- clean Mo(110), Cl atom (in AlCl; bonded to Al) of reacted AlCl3 (split into AlCl (on Mo) and 2 × Cl (on Mo)), coverage 0.89 per nm²: PBEsol ΔSCF on r²SCAN+rVV10 geometries (remark: its lab check passed, but had no case like this; other products may be lower; a charge-transfer final state, so the main line may lie higher) binding energy of the Cl 2p3/2 photoemission line (zero at the Fermi level, calibrated using one measured line) 198.74 eV
- beta-Si3N4 (0001) (clean surface), Cl atom (bonded to Si of the surface) of reacted BCl3 (split into BCl2 (on N and Si) and Cl (on Si)), coverage 0.67 per nm²: PBEsol ΔSCF on r²SCAN+rVV10 geometries (remark: its lab check passed, but had no case like this; the surface is metastable, as it has a lower form; other products may be lower) Cl 2p3/2 BE (vs. E_vac of the adsorbate-free surface, one-point calibration to experiment) 205.20 eV
- low-cristobalite SiO2 (101) facet terminated by single silanols at 4.9/nm², Cl atom (in Cl4Si2; bonded to Si; one of 4 alike) of the adsorbed product of the step O-Si(SiCl3)Cl2* + H → O-Si(SiCl3)Cl* + HCl (earlier: Si2Cl6 binds at O-H and loses Cl as HCl; SiCl3 = trichlorosilyl), coverage 0.61 per nm²: PBEsol ΔSCF on r²SCAN+rVV10 geometries (remark: its lab check passed, but had no case like this; the product may have lower forms) Cl 2p3/2 BE (vs. E_vac of the adsorbate-free surface, one-point calibration to experiment) 205.72 eV
- clean a-InGaZnO4 slab, Cl atom (bonded to Si; Cl-Si 2.08 Å) of intact adsorbed SiCl4, coverage 0.86 per nm²: PBEsol ΔSCF on r²SCAN+rVV10 geometries (remark: its lab check passed, but had no case like this; one small patch, and a learned potential made the glass; at best metastable, as a reacted form is lower) Cl 2p3/2 BE (vs. E_vac of the adsorbate-free surface, one-point calibration to experiment) 204.68 eV
- Ir(111) with a quarter monolayer of O adsorbed at fcc hollows in a (2×2) pattern, Cl atom (bonded to Cl, and to Ir of the surface) of intact adsorbed Cl2, coverage 0.98 per nm²: r²SCAN ΔSCF on r²SCAN+rVV10 geometries (remark: at best metastable, as a reacted form is lower) binding energy of the Cl 2p3/2 photoemission line (zero at the Fermi level, calibrated using one measured line) 198.23 eV
- bare (110) face of RuAl, Cl atom (bonded to Al and 2 Ru of the surface; one of 2 alike) of reacted SiCl4 (split into Cl2Si (on Ru) and 2 × Cl (on Al and Ru)), coverage 1.00 per nm²: PBEsol ΔSCF on r²SCAN+rVV10 geometries (remark: its lab check passed, but had no case like this; other products may be lower) binding energy of the Cl 2p3/2 photoemission line (zero at the Fermi level, calibrated using one measured line) 198.97 eV
- amorphous Al2O3 with 7.2 OH groups/nm², Cl atom (bonded to Zr, and to Al of the surface) of intact adsorbed ZrCl4, coverage 0.90 per nm²: HSE06 ΔSCF on r²SCAN+rVV10 geometries (remark: its lab check passed, but had no case like this; one small patch, and a learned potential made the glass; the surface is metastable, as it has a lower form; a bond of the surface opens) Cl 2p3/2 BE (vs. E_vac of the adsorbate-free surface, one-point calibration to experiment) 203.67 eV
- bare (100) face of MgO, Cl atom (bonded to Al, and to Mg of the surface) of intact adsorbed AlMe2Cl, coverage 0.71 per nm²: HSE06 ΔSCF on r²SCAN+rVV10 geometries (remark: its lab check passed, but had no case like this) Cl 2p3/2 BE (vs. E_vac of the adsorbate-free surface, one-point calibration to experiment) 203.27 eV
- (-111)-oriented monoclinic HfO2 after surface hydroxylation (2.3 × 10¹⁴ terminal and 2.3 × 10¹⁴ bridging OH groups/cm²), Cl atom (bonded to Cl; accepting an H bond from O) of intact adsorbed Cl2, coverage 0.76 per nm²: r²SCAN ΔSCF on r²SCAN+rVV10 geometries (remark: its lab check passed, but had no case like this; less sure, as electrons probably drifted into a level that the hole pulls down) Cl 2p3/2 BE (vs. E_vac of the adsorbate-free surface, one-point calibration to experiment) 204.58 eV
- clean Si(100)-p(2×2) surface with asymmetric dimers, Cl atom (bonded to Si of the surface) of reacted SiH3Cl (split into SiH3 (on Si) and Cl (on Si)), coverage 0.85 per nm²: PBEsol ΔSCF on r²SCAN+rVV10 geometries (remark: its lab check passed, but had no case like this; other products may be lower) Cl 2p3/2 BE (vs. E_vac of the adsorbate-free surface, one-point calibration to experiment) 203.96 eV
- bare TiO2 rutile (110) surface, Cl atom (bonded to Ti of the surface) of the adsorbed product of the step HfCl4 → HfCl3* + Cl*, coverage 0.87 per nm²: PBEsol ΔSCF on r²SCAN+rVV10 geometries (remark: its lab check passed, but had no case like this; the product may have lower forms) Cl 2p3/2 BE (vs. E_vac of the adsorbate-free surface, one-point calibration to experiment) 203.91 eV
- clean W(110), Cl atom (bonded to Mo) of intact adsorbed MoCl5, coverage 0.88 per nm²: RPBE ΔSCF on r²SCAN+rVV10 geometries (remark: its lab check passed, but had no case like this; may be in another magnetic state; at best metastable, as a reacted form is lower; a charge-transfer final state, so the main line may lie higher) binding energy of the Cl 2p3/2 photoemission line (zero at the Fermi level, calibrated using one measured line) 197.04 eV
- amorphous Ta2O5 with 4.7 OH groups/nm², Cl atom (in Cl2HHfO; bonded to Hf; accepting an H bond from O; one of 2 alike) of the adsorbed product of the step O-HfCl3* + H2O → O-HfCl2(OH)* + HCl (earlier: HfCl4 binds at O-H and loses Cl as HCl), coverage 0.79 per nm²: r²SCAN ΔSCF on r²SCAN+rVV10 geometries (remark: its lab check passed, but had no case like this; one small patch, and a learned potential made the glass; the surface is metastable, as it has a lower form; the product may have lower forms) Cl 2p3/2 BE (vs. E_vac of the adsorbate-free surface, one-point calibration to experiment) 203.07 eV
- bare Pnma-NiSi(010) (shortest cell edge along b), Cl atom (in Cl4W; bonded to W; one of 2 alike) of reacted WCl6 (split into Cl4W (on Ni and Si) and 2 × Cl (on Si)), coverage 0.89 per nm²: PBEsol ΔSCF on r²SCAN+rVV10 geometries (remark: its lab check passed, but had no case like this; the thin slab distorts; the surface is metastable, as it has a lower form; other products may be lower) binding energy of the Cl 2p3/2 photoemission line (zero at the Fermi level, calibrated using one measured line) 198.11 eV
- bare AlN(10-10), Cl atom (in Cl3Si; bonded to Si, and to Al of the surface) of reacted SiCl4 (split into Cl3Si (on Al and N) and Cl (on Al)), coverage 1.08 per nm²: r²SCAN ΔSCF on r²SCAN+rVV10 geometries (remark: its lab check passed, but had no case like this; other products may be lower) Cl 2p3/2 BE (vs. E_vac of the adsorbate-free surface, one-point calibration to experiment) 205.49 eV
- clean Al(111), Cl atom (bonded to B) of intact adsorbed BCl3, coverage 0.91 per nm²: RPBE ΔSCF on r²SCAN+rVV10 geometries (remark: its lab check passed, but had no case like this) binding energy of the Cl 2p3/2 photoemission line (zero at the Fermi level, calibrated using one measured line) 199.23 eV
- bare Ru(0001), Cl atom (in CH3Cl2Si; bonded to Si, and to Ru of the surface; one of 2 alike) of reacted SiMeCl3 (split into CH3Cl2Si (on Ru) and Cl (on Ru)), coverage 0.99 per nm²: PBEsol ΔSCF on r²SCAN+rVV10 geometries (remark: its lab check passed, but had no case like this; other products may be lower) binding energy of the Cl 2p3/2 photoemission line (zero at the Fermi level, calibrated using one measured line) 199.11 eV
- fluorinated wurtzite ZnO(10-10), with 11.9 F per nm², Cl atom (in ClMoO2; bonded to Mo) of reacted MoO2Cl2 (split into ClMoO2 (on F, O and Zn) and Cl (on Zn)), coverage 0.75 per nm²: r²SCAN ΔSCF on r²SCAN+rVV10 geometries (remark: its lab check passed, but had no case like this; the surface is metastable, as it has a lower form; other products may be lower) Cl 2p3/2 BE (vs. E_vac of the adsorbate-free surface, one-point calibration to experiment) 205.81 eV
- bare C54-TiSi2(001), Cl atom (bonded to Si, and to Ti of the surface; one of 2 alike) of intact adsorbed SiCl4, coverage 0.64 per nm²: PBEsol ΔSCF on r²SCAN+rVV10 geometries (remark: its lab check passed, but had no case like this; the thin slab distorts; the surface is metastable, as it has a lower form; at best metastable, as a reacted form is lower) binding energy of the Cl 2p3/2 photoemission line (zero at the Fermi level, calibrated using one measured line) 200.87 eV